Calculated properties

The (010) facet of CdHgZn2Te4 (Cm, No. 8) (thickness t = 4.4 Å) was studied in HSE06, where its ionization energy equals 6.0 eV.

Within AM05, Sc2Zr6SO (Fm-3m, No. 225) is found to have a density of states within about 0.4 eV of the Fermi level of 0.805 states/eV per atom and an energy of mixing from ScZr3O and ScZr3S in the Pm-3m structure of -47.98 meV/atom.

An ultrathin sheet of InTaOBr4 (C2, No. 5) (2L) was studied in rVV10, where its electron affinity equals 5.2 eV.

The (001) facet of Cs2PbCl2Br2 (I4/mmm, No. 139) (thickness t = 8.9 Å) was studied in HISS+SOC, where its calculated band gap equals 2.6 eV.